Calculated properties

formula; symmetry; system; method; remark; result
Aurivillius-phase SrBi2Ta2O9; Cmc21; Pb on Bi's site; DD-RSH-CAM; this charge state isn't settled; "shortest Pb–O separation, defect charge +1 2.08 Å; Pb off-site displacement, q = +1 0.32 Å; shortest Pb–O separation, defect charge -1 2.34 Å; Pb off-site displacement, q = -1 0.18 Å"
Σ9 (221) twin boundary in B20 CoSi; -; -; RPBE; not checked against measurements; γ_GB 1.079 J m-2
amorphous Al₂O₃ surface with an OH density of 7.2 nm⁻²; -; bis(ethylcyclopentadienyl)ruthenium adsorbed, supercell area 1.11 nm², p_gas = 10 Pa; transition-state theory on optB88-vdW//r²SCAN+rVV10; "not checked against measurements; includes a surface proton's move; one patch of a glass that a learned potential made; the slab has a lower form"; log10 θ_eq of the intact molecule at 250 °C, neglecting reactions -1.9
Si(GeH₃)(OH)₂–GeH₃ + H2O (aqueous Si–Ge cleavage assisted by HF, SiGe cluster model); -; 3 extra explicit H2O, [etchant] = 1 M, direct route, no adduct; LC-ωPBE-D3(BJ)/SMD//B3LYP-D4; "this method missed its lab check; the change with temperature is unreliable; ωB97M-V's barriers for Ge and SiGe are far above those from measured etch rates"; log₁₀(k_TST/s⁻¹) per bond (80 °C, [etchant] = 1 M) -3.7
In single atom on pristine 1H-phase MoSe₂ monolayer, free-standing; -; at its adsorption site; r²SCAN+rVV10; this method missed its lab check; distance of the atom from the monolayer mid-plane 3.87 Å
bare Ru(0001); -; "O atom (in C8H10ORu; bonded to C, and to Ru of the surface) of reacted RuCpEt(CO)2 (split into C8H10ORu (on Ru) and CO (on Ru)), coverage 0.99 per nm²"; r²SCAN ΔSCF on r²SCAN+rVV10 geometries; "not checked against measurements; other products may be lower"; "core-level O 1s binding-energy shift (relative to O bonded to C in gaseous RuCpEt(CO)2, after adding the adsorbate-free surface's work function) -2.37 eV; initial-state part of the O 1s shift (relative to O bonded to C in gaseous RuCpEt(CO)2, after adding the adsorbate-free surface's work function) 0.55 eV; final-state (screening) part of the O 1s shift (relative to O bonded to C in gaseous RuCpEt(CO)2, after adding the adsorbate-free surface's work function) -2.92 eV"
Cl at an interstitial site in amorphous In-Ga-Zn oxide (In:Ga:Zn = 2:2:1 at. ratio); -; at a site where it rests at charge -1 as a chloride ion, with Cl bonded to In at 2.42 Å, In at 2.58 Å, Zn at 2.62 Å, In at 2.64 Å, Fermi level at the conduction band minimum, against ½Cl2; HSE; "a learned potential made the glass; not checked against measurements; one site in one model"; E_f (q = -1) 0.36 eV
cyclo[C(CH₂CH₃)(SiI₃)CHCHCHCH] on Si-terminated IrSi(011) (axes b < a < c); -; -; detailed balance with unit sticking on rev-vdW-DF2; this method missed its lab check on binding energies; "log10 k_des (s⁻¹) at 200 °C 0.8; log10 k_des (s⁻¹) at 300 °C 4.2; log10 k_des (s⁻¹) at 400 °C 6.6"
amorphous InGaZnO₄ network; -; reaction Zn-O + HF → Zn-F + H-O of one molecule with one Zn-O bond, at one 2.05 Å bond picked for a low transition state, with the attacked Zn bonded to 4 O, and the leaving O to 2 Ga and 2 Zn at angles of 99°, 113° and 126° to the bond, before the molecule comes; r²SCAN+rVV10; a learned potential made the glass; "Bader charge on the attacked Zn atom 1.31 e; leaving O Bader charge -1.29 e"
•Si≡O_3 centre near the Si(001)/SiO₂ interface (model 3); -; 3.6 Å into the amorphous SiO2 from interface 2, total charge 0, reaction: Si• + HF → Si-F + H; LC-ωPBE; "one path at one site in one model; the released atom ends up bonded, not free; more than one step, with one saddle converged; not checked against measurements"; E_TS relative to neutral DB + HF(g) 0.79 eV
a free-standing (101) film of 8 cation layers cut from polar orthorhombic (Pca21) ZrO2; -; polar axis c, with 2 H2O taken up on each face per 37 Å² cell; r²SCAN+rVV10; "not checked against measurements; it may have no barrier to the lower form; only metastable"; "average M–(μ_2-OH) bond length at the P− surface 2.23 Å; mean atoms-in-molecules (AIM) charge of OH shared by 2 cations on the negatively poled face -0.72 e; d_avg(H₂O–cation) for 1-coordinate H₂O at the negative polar surface 2.27 Å; average Bader charge of H₂O coordinated to 1 cation on the negatively polarized surface 0.03 e"
surface reaction Mo(CO)₆* + O* ⟶ Mo(CO)₅* + CO₂* on the Mo(321) slab; -; -; RPBE//rev-vdW-DF2; a lower path, on which other bonds change too, may exist; activation barrier with respect to the separately adsorbed reactants 2.27 eV
the gas-phase reaction Co(acnac)3 → Co(acnac)2 + acnac; -; acnac: 4-methylamino-3-penten-2-onato; PBE0-D3(BJ); -; "length of the Co-N bond to the dissociating ligand before dissociation 1.941 Å; length of the Co-O bond to the dissociating ligand before dissociation 1.892 Å; total Wiberg-Mayer bond index to the leaving ligand 0.81; net Bader charge on the leaving group in the reactant -0.48 e; electronic dissociation energy to unrelaxed fragments 329 kJ/mol"
bixbyite In₂O₃; Ia3̄; Al replacing In, In(S₆) site, q = 0; r²SCAN; -; off-centre shift of aluminum relative to the lattice site 0.00 Å
α-Ga2O3; R-3c; Ge on Ga's site, charge +1; GGA-PBEsol; -; "Ge–O interatomic distance (3 closest O neighbours) 1.89 Å; Ge–O stretching force constant for the 3 nearest O neighbors 8.3 eV/Å²; germanium–oxygen separation for the 4th to 6th closest neighbouring oxygen atoms 1.99 Å; bond-stretching force constant k between Ge and its 4th through 6th closest O atoms 3.2 eV/Å²"
the gas-phase reaction dmbd → CH3C(CH2)CCH2 + CH3; -; dmbd: 2,3-dimethylbutadiene; a collision-limit estimate on r²SCAN-D4//PBE0-D3(BJ) with Lindemann falloff; not checked against measurements; log k upper limit (base 10, k in s⁻¹) at 300 °C and 100 Pa N₂ -11.0
gaseous MoI; -; name: molybdenum monoiodide; ωB97X-D3(BJ); -; distance between the molybdenum and iodine atoms 2.604 Å
Σ67 (972)[-111] symmetric tilt grain boundary in bcc W; -; -; PBEsol + Landauer transport; the same calculation in r2SCAN missed its lab check; "ASR (area-specific resistance) 1.19 fΩ m²; R̄ 51.8 %; Landauer conductance per unit area 0.4356 ×10¹⁵ S/m²"
NbAs; I4₁md; isolated 1.77 nm thick (001) slab, 12 atomic layers thick, inequivalent surfaces, Nb-terminated top covered by an ordered hydrogen overlayer at 8.3 atoms nm⁻², T = 300 K, current ∥ the less conductive in-plane ⟨100⟩ axis; r²SCAN; "not checked against measurements; magnetic here, unlike the bulk, perhaps spuriously; functionals differ widely on its moments"; "ballistic conductance per unit width 4.69 G₀/nm; ballistic conductance per unit cross-sectional area 0.205 ×10¹⁵ S/m²; ratio of ballistic conductance per cross-sectional area to that of the bulk 4.07; relative conductivity σ/σ_bulk (constant-τ approximation, same τ for both) 2.83; G↑/(G↑ + G↓) in the ballistic limit (↑ = majority spin) 43 %; fraction of the adsorbate-free film's ballistic conductance along the same lattice direction 0.895"
decomposition of adsorbed COOH to adsorbed CO and adsorbed OH on the Rh(111) surface; -; -; optB88-vdW//rev-vdW-DF2; the same calculation in rev-vdW-DF2 missed its lab check; barrier height from the adsorbed reactant to the transition state 0.46 eV
Ta-doped polar orthorhombic (Pca2_1) HfO₂ with Ta on 12.5% of the cation sites and compensating vacancies on 3.12% of the cation sites; -; 0 GPa, Hf₂₇Ta₄O₆₄ quasirandom supercell, single configuration; HSE06 on r²SCAN+rVV10 geometries; not checked against measurements; theoretical bandgap (counting any defect levels) 5.16 eV
4H-SiC; P63mc; La on C's site, 4H polytype, hexagonal (h) C site, charge -1, La relaxed off the site, no free-carrier scattering, averaged over directions; HSE06 (partly with r²SCAN force constants) + T-matrix and Boltzmann transport; "the same calculation in r2SCAN missed its lab check on dopants that give free carriers; the defect's scattering is probably a little low; from a small supercell, whose images affect the defect strongly"; "defect density threshold for 10% suppression of κ_ph at T = 300 K 8.9e+17 per cm³; defect density threshold for 50% suppression of κ_ph at T = 300 K 2e+19 per cm³"
Cl(ads) on the Pd (100) facet; -; Cl areal density 1.6 nm⁻², minimum-energy site; r²SCAN+rVV10 on rescaled rev-vdW-DF2 geometries; the same calculation in rev-vdW-DF2 missed its lab check on pure metals; adsorption energy (Cl taken from gaseous HCl minus ½ H2, negative if exothermic) -1.44 eV
ordered In₀.₇₅Al₀.₂₅As; P4̄3m; interstitial Si, ordered alloy, elemental reference states for all atomic chemical potentials; r²SCAN+rVV10 with HSE06 band edges; "a lower state may be missing; not checked against measurements"; "energy of defect formation with the Fermi level at the gap centre 2.74 eV; most stable charge state with the Fermi level at midgap 2 e"
isolated neutral Xe–Pb atom pair; -; lowest-lying state found, measured from the free-atom dissociation limit; scalar-relativistic MP2; "not checked against measurements; lacks spin-orbit coupling, which matters here"; pair interaction energy at an interatomic distance of 3.25 Å -0.098 eV
amorphous SiO2 with 4.1 OH per nm²; -; "WCl5 adsorbed on a full inhibitor layer of (dimethylamino)trimethylsilane (bound by SiMe3(NMe2) + H* → SiC3H9* + C2H7N; 2.8 per nm²), 1.45 nm² cell"; HSE06-D3(BJ)//r²SCAN+rVV10; "not checked against measurements; one patch of a glass that a learned potential made; the slab has a lower form"; molecular adsorption energy (negative if bound) -0.72 eV
CNH adsorbate on a Si/Ti-terminated (131) slab of C54-type TiSi₂ (bulk axes a < b < c); -; -; rev-vdW-DF2; -; "shortest C–Si bond length between adsorbate and surface 1.89 Å; shortest C–Ti bond length between adsorbate and surface 2.30 Å; shortest N–Ti bond length between adsorbate and surface 2.12 Å; intra-adsorbate C–N bond length 1.43 Å; intra-adsorbate N–H bond length 1.03 Å"
gaseous W(CO)(NO); -; name: carbonyl(nitrosyl)tungsten; binary-encounter-Bethe (BEB) theory on Hartree-Fock orbitals with an ωB97M-V threshold; "not checked against measurements; Hartree-Fock's electronic state may differ from DFT's"; "total EI cross section (8 eV) 0.0694 Å²; total EI cross section (10 eV) 0.394 Å²; total EI cross section (12 eV) 1.17 Å²; total EI cross section (15 eV) 2.32 Å²; total EI cross section (20 eV) 4.29 Å²; total EI cross section (30 eV) 7.41 Å²"
polar orthorhombic (Pca21) Hf0.5Zr0.5O2 with Mg on 6.25% of the cation sites and compensating vacancies on 3.12% of the O sites; -; stress-free, one quasi-random Hf15Zr15Mg2O62 cell, uniform polarization reversal with oxygen crossing the cation planes, through Pbcm; DFT-LDA; not checked against measurements; "polarisation switching barrier 156.0 meV per formula unit; ΔE between final and initial polarization states, E_final − E_initial, with dopants kept on their original sites 18.6 meV per formula unit; ferroelectric polarization P_s along c, half of the total reversal 2P_s 69.4 μC/cm2"
Al(N(CH3)2)2(CH3) adsorbed on Al-terminated γ-TiAl(110); -; -; optB88-vdW//rev-vdW-DF2; the same calculation in rev-vdW-DF2 missed its lab check; "chemisorption or physisorption energy (negative if bound) -2.69 eV; ΔE_f [Al(s), CH₄(g), NH₃(g), H₂(g) reference] 0.93 eV"
disordered RuO₂ on Ru(0001) with an OH density of 3.8 nm⁻² (ruthenium native-oxide model); -; "reaction MoCl5 → MoCl4* + Cl* at a full inhibitor layer of (dimethylamino)trimethylsilane (bound by SiMe3(NMe2) + H* → SiC3H9* + C2H7N; 2.5 per nm²), simulation cell cross-section 1.57 nm²"; r²SCAN+rVV10; "not checked against measurements; one patch of a glass that a learned potential made"; ΔE_rxn (separated reactants → adsorbed products) -0.57 eV
aqueous-phase [RuO₂F₂(H₂O)]; -; trigonal bipyramidal, triplet; ωB97M-V/SMD//B3LYP-D4 with no outer waters; -; "intrinsic atomic orbital partial charge on ruthenium 1.90 e; average F ligand charge (IAO) -0.59 e; avg. O(oxo) IAO charge -0.47 e; intrinsic atomic orbital (IAO) charge of the aqua ligand 0.22 e; q_IAO(most positive H) 0.458 e; spin density condensed to the ruthenium atom 0.95"